DFT results

ordered RhNiAs₀.₅P₀.₅ (P4mm); AM05 (remark: doubtful: the average over energy may be far from the value at the Fermi level itself, and can even change the other way); average DOS within approximately ±0.4 eV of the Fermi level 0.231 states/eV per atom
Zn3GeSb4 (I-42m), neutral C interstitial, 32-atom cell; r2SCAN+SOC; average DOS within approximately ±0.4 eV of the Fermi level 0.315 states/eV per atom
Bi₂Pd₉Pt (P4/mmm); DFT (r2SCAN); average DOS within approximately ±0.4 eV of the Fermi level 0.917 states/eV per atom
Sc4FeRh3 (I4/mmm), neutral Sc-on-Rh antisite (site 2 of 2), 32-atom cell; optB86b-vdW (remark: doubtful: the average over energy may be far from the value at the Fermi level itself, and can even change the other way); average DOS within approximately ±0.4 eV of the Fermi level 0.515 states/eV per atom
Ag₂Au₆Zn₃ (C2/m); DFT (r2SCAN); average DOS within approximately ±0.4 eV of the Fermi level 0.241 states/eV per atom
ordered LaCoGe₀.₅Si₀.₅ (P4mm); hybrid DFT (HSE06); average DOS within approximately ±0.4 eV of the Fermi level 0.520 states/eV per atom; spin polarization near the Fermi level -10.28 %; largest local magnetic moment (spin contribution) 0.922 μB
Mg₁₀ScZn₂ (P1), pair in the close arrangement; DFT (LDA); average DOS within approximately ±0.4 eV of the Fermi level 0.414 states/eV per atom; pairwise interaction energy ΔE_int (positive = repulsive) 0.126 eV
La4Pt3Ni (Pmm2), neutral La vacancy (next to 1 Ni and 6 Pt), 32-atom cell; hybrid DFT (HSE06); average DOS within approximately ±0.4 eV of the Fermi level 0.583 states/eV per atom
TaC (P-62m); vdW-DF-C09; average DOS within approximately ±0.4 eV of the Fermi level 0.580 states/eV per atom
MgRh2 (Fd-3m), Pt substituting for Rh, 1 in 16; DFT (r2SCAN); average DOS within approximately ±0.4 eV of the Fermi level 0.884 states/eV per atom
CoTe (P4/nmm), Br atom occupying a Te lattice site (BrTe), substituted fraction x = 1/16; r2SCAN+rVV10+SOC; average DOS within approximately ±0.4 eV of the Fermi level 0.854 states/eV per atom
Ir4Ni (R-3m), Cu substituting for Ni, 1 in 7; HISS; average DOS within approximately ±0.4 eV of the Fermi level 0.622 states/eV per atom
Ge₄Pd₃Rh (Pm), neutral vacancy on the Rh sublattice (VRh), 32-atom supercell; rev-vdW-DF2; average DOS within approximately ±0.4 eV of the Fermi level 0.290 states/eV per atom
La2Pt4AlGe3 (P-4m2), neutral La vacancy, 30-atom cell; hybrid DFT (HSE06); average DOS within approximately ±0.4 eV of the Fermi level 0.416 states/eV per atom
CGaTi₂ MAX phase; r2SCAN+SOC; average DOS within approximately ±0.4 eV of the Fermi level 0.356 states/eV per atom
Mo5Al3 (C2/c), Cr substituting for Mo (14-fold site), 1 in 20; BEEF-vdW; average DOS within approximately ±0.4 eV of the Fermi level 0.637 states/eV per atom
CaAg3Ga2 (P6/mmm), Si substituting for Ga, 1 in 12; r2SCAN+D4; average DOS within approximately ±0.4 eV of the Fermi level 0.374 states/eV per atom
Ag2Zn7 (P-31m); EV93; average DOS within approximately ±0.4 eV of the Fermi level 0.285 states/eV per atom
Hf₆N₇Ti (R-3), neutral Ti-on-Hf antisite defect (TiHf), 28-atom supercell; HSE12s; average DOS within approximately ±0.4 eV of the Fermi level 0.303 states/eV per atom
Pt₄Sr₃Zn₄ (I-42m), neutral interstitial Pt (Ptᵢ), 33-atom supercell; HSEsol; average DOS within approximately ±0.4 eV of the Fermi level 0.282 states/eV per atom
Ru6IrAg (P4/mmm), neutral Ag vacancy, 32-atom cell; DFT-PBEsol; average DOS within approximately ±0.4 eV of the Fermi level 1.238 states/eV per atom
ZrNbTi6Si8 (P2/m), neutral Ti vacancy (site 3 of 4), 32-atom cell; DFT (r2SCAN); average DOS within approximately ±0.4 eV of the Fermi level 0.559 states/eV per atom
N₈Y₅Zr₃ (R-3m), neutral vacancy on the N sublattice (VN) (next to 4 Y and 2 Zr), 32-atom supercell; HISS; average DOS within approximately ±0.4 eV of the Fermi level 0.200 states/eV per atom
Ba₂In₃Pd₄Zn (C222), neutral Pd-on-In antisite defect (PdIn) (4-fold site), 30-atom supercell; hybrid DFT (HSE06); average DOS within approximately ±0.4 eV of the Fermi level 0.386 states/eV per atom